DFT results

At the r2SCAN+rVV10 + harmonic transition-state theory level, an S vacancy near the interface of amorphous SiO2 on monolayer MoS2 (1.5 Å into the monolayer MoS2 from interface 1, total charge +2, reaction: H in the S vacancy + H on a nearby anion → the vacancy + H2) (remark: one path at one site in one model; the H2 is bound to the site; only H's modes are counted; no tunnelling; not checked against measurements) shows a ratio of forward rate constants for H and D, kf(H)/kf(D), at 125 °C of 1.7 and a ratio of forward rate constants for H and D, kf(H)/kf(D), at 400 °C of 1.5. At the r2SCAN + harmonic transition-state theory level, a Ge•(Si₂Ge) dangling bond near the relaxed Si0.75Ge0.25(001)/SiO2 boundary (1.4 Å into the Si0.75Ge0.25 from interface 1, total charge 0, reaction: Ge• + H2 → Ge-H + H) (remark: one path at one site in one model; the released atom ends up bonded, not free; the reactants have a lower arrangement; only H's modes are counted; no tunnelling; the same calculation in HSE06 missed its lab check) shows a ratio of forward rate constants for H and D, kf(H)/kf(D), at 125 °C of 5.0 and a ratio of forward rate constants for H and D, kf(H)/kf(D), at 400 °C of 2.9. At the r2SCAN + harmonic transition-state theory level, a near-interface Si dangling bond backed by three Si, SiO2 on Si(001) (0.7 Å into the Si from interface 2, total charge +1, reaction: Si-H + H in a bond of the channel → bare Si + H2) (remark: one path at one site in one model; the reactants have a lower arrangement; only H's modes are counted; no tunnelling; the same calculation in HSE06 missed its lab check) shows a ratio of forward rate constants for H and D, kf(H)/kf(D), at 125 °C of 2.2 and a ratio of forward rate constants for H and D, kf(H)/kf(D), at 400 °C of 1.7. At the r2SCAN + harmonic transition-state theory level, threefold-coordinated Si atom bonded to two Si and one O, close to the interface of HfO2/SiO2 on Si(001) (0.5 Å into the Si from interface 4, the lower (001) face of Si against SiO2, total charge 0, reaction: Si-H + NH3 → Si-NH2 + H2) (remark: one path at one site in one model; only H's modes are counted; no tunnelling; not checked against measurements) shows a ratio of forward rate constants for H and D, kf(H)/kf(D), at 125 °C of 5.4 and a ratio of forward rate constants for H and D, kf(H)/kf(D), at 400 °C of 2.8. At the r2SCAN + harmonic transition-state theory level, O vacancy in the vicinity of the a-InGa3Zn2O8/a-Al2O3 interface (2.0 Å into the amorphous Al2O3 from interface 1, total charge +1, reaction: H in the O vacancy → the vacancy + H on a nearby anion) (remark: one path at one site in one model; only H's modes are counted; no tunnelling; not checked against measurements) shows a ratio of forward rate constants for H and D, kf(H)/kf(D), at 125 °C of 2.0 and a ratio of forward rate constants for H and D, kf(H)/kf(D), at 400 °C of 1.6. According to r2SCAN + harmonic transition-state theory, an As_2O≡Ga• centre near the interface of Al2O3 on Ga-terminated GaAs(001) (0.8 Å into the GaAs from interface 1, the upper cation-terminated (001) face of GaAs against Al2O3, total charge 0, reaction: Ga-H → bare Ga + H in a nearby bond) (remark: one path at one site in one model; the bonds that change differ from those named; a higher saddle may be missing; only H's modes are counted; no tunnelling; not checked against measurements) has a ratio of forward rate constants for H and D, kf(H)/kf(D), at 125 °C of 1.4, a ratio of forward rate constants for H and D, kf(H)/kf(D), at 400 °C of 1.4, a kinetic isotope effect on the reverse rate constant, kH/kD, at 125 °C of 1.5 and a kinetic isotope effect on the reverse rate constant, kH/kD, at 400 °C of 1.4. At the r2SCAN + harmonic transition-state theory level, a regular O atom near the interface of amorphous Al2O3 on β-Ga2O3(-201) (2.6 Å into the amorphous Al2O3 from interface 2, total charge +1, reaction: O-H → H on another O, sought towards the channel's middle) (remark: one path at one site in one model; only H's modes are counted, with one too many at the saddle; no tunnelling; not checked against measurements) shows a ratio of forward rate constants for H and D, kf(H)/kf(D), at 125 °C of 1.3 and a ratio of forward rate constants for H and D, kf(H)/kf(D), at 400 °C of 1.2. According to r2SCAN + harmonic transition-state theory, regular Al-O bonding site near the all-amorphous interface of Al2O3 on SiO2 (0.6 Å into the amorphous Al2O3 from interface 1, total charge 0, reaction: Al-O + H2 → Al-H + H-O) (remark: one path at one site in one model; only H's modes are counted, with one too many at the saddle; no tunnelling; not checked against measurements) has a ratio of forward rate constants for H and D, kf(H)/kf(D), at 125 °C of 1.2, a ratio of forward rate constants for H and D, kf(H)/kf(D), at 400 °C of 1.3, a kinetic isotope effect on the reverse rate constant, kH/kD, at 125 °C of 2.0 and a kinetic isotope effect on the reverse rate constant, kH/kD, at 400 °C of 1.4. At the r2SCAN + harmonic transition-state theory level, an O vacancy near the interface of amorphous SiO2 on amorphous InGaZnO4 (model 2) (0.5 Å into the amorphous InGaZnO4 from interface 1, total charge +1, reaction: H in the O vacancy → the vacancy + H on a nearby anion) (remark: one path at one site in one model; only H's modes are counted; no tunnelling; not checked against measurements) shows a ratio of forward rate constants for H and D, kf(H)/kf(D), at 125 °C of 2.6, a ratio of forward rate constants for H and D, kf(H)/kf(D), at 400 °C of 1.9, a kinetic isotope effect on the reverse rate constant, kH/kD, at 125 °C of 5.4 and a kinetic isotope effect on the reverse rate constant, kH/kD, at 400 °C of 2.8. According to r2SCAN + harmonic transition-state theory, an N dangling bond (backed by three Ga) near the interface of Si3N4 on the polar faces of GaN (0.8 Å into the GaN from interface 2, the N face, (000-1), of GaN against Si3N4, total charge 0, reaction: N• + H2 → N-H + H) (remark: one path at one site in one model; the released atom ends up bonded, not free; the start is hardly a minimum; the reactants have a lower arrangement; only H's modes are counted, with one too many at the saddle; no tunnelling; not checked against measurements) has a ratio of forward rate constants for H and D, kf(H)/kf(D), at 125 °C of 1.2 and a ratio of forward rate constants for H and D, kf(H)/kf(D), at 400 °C of 1.1. According to r2SCAN + harmonic transition-state theory, an N dangling bond (backed by three Ga) near the interface of SiO2 on the polar faces of GaN (0.9 Å into the GaN from interface 2, the N face, (000-1), of GaN against SiO2, total charge 0, reaction: N• + H2 → N-H + H) (remark: one path at one site in one model; a higher saddle may be missing; only H's modes are counted; no tunnelling; not checked against measurements) has a ratio of forward rate constants for H and D, kf(H)/kf(D), at 125 °C of 1.1, a ratio of forward rate constants for H and D, kf(H)/kf(D), at 400 °C of 1.3, a kinetic isotope effect on the reverse rate constant, kH/kD, at 125 °C of 0.9 and a kinetic isotope effect on the reverse rate constant, kH/kD, at 400 °C of 1.1. According to r2SCAN + harmonic transition-state theory, an O vacancy near the interface of monoclinic HfO2(001) on amorphous SiO2 (0.7 Å into the monoclinic HfO2 from interface 1, total charge +1, reaction: H in the O vacancy → the vacancy + H on a nearby anion) (remark: one path at one site in one model; only H's modes are counted; no tunnelling; not checked against measurements) has a ratio of forward rate constants for H and D, kf(H)/kf(D), at 125 °C of 0.7 and a ratio of forward rate constants for H and D, kf(H)/kf(D), at 400 °C of 0.9.